Calculated properties

Task: estimate the rev-vdW-DF2 result for P migration (outward) at CoSi2(111) (Si termination) (2.0 P atoms/nm², from its most stable site up to 2.58 Å deep to that on the surface) (remark: not checked against measurements; the thin clean slab is slightly more stable with its upper planes slid; metastable, as a structure with a displaced host atom lies over 1 eV lower; the saddle leads to a state with a displaced host atom; not the effective barrier, as the route passes a lower minimum that would trap the atom).
Answer: saddle-point energy relative to the initial site, ZPE not included 0.08 eV

Task: estimate the rev-vdW-DF2 result for inward diffusion of F at the N-terminated ε-TaN(10-11) surface (the most weakly bound atom of an adsorbed layer of 4.8 F atoms/nm² (4 per cell), with the others left on the surface, from its most stable site up to 2.15 Å deep to that 2.15 to 4.3 Å deep) (remark: not checked against measurements; metastable, as a structure with a displaced host atom lies lower; the saddle leads to a state with a displaced host atom; not the effective barrier, as the route passes a lower minimum that would trap the atom).
Answer: saddle-point energy relative to the initial site, ZPE not included 0.81 eV

Task: estimate the RPBE on rescaled rev-vdW-DF2 geometries result for N migration (outward) at ZrSi2(021) (Si termination) (axes c < a < b, 1.6 N atoms/nm², from its most stable site 2.58 to 5.16 Å deep to that up to 2.58 Å deep) (remark: not checked against measurements; not the effective barrier, as the route passes a lower minimum that would trap the atom).
Answer: saddle-point energy relative to the initial site, ZPE not included 0.47 eV

Task: estimate the r²SCAN+rVV10 on rescaled rev-vdW-DF2 geometries result for penetration of atomic carbon into the aluminum-terminated (100) surface of NiAl (1.5 C atoms/nm², from its most stable site up to 2.15 Å deep to that 2.15 to 4.3 Å deep) (remark: not checked against measurements; a host atom moved far off its site; metastable, as a structure with a displaced host atom lies lower; not the effective barrier, as the route passes a lower minimum that would trap the atom).
Answer: saddle-point energy relative to the initial site, ZPE not included 0.73 eV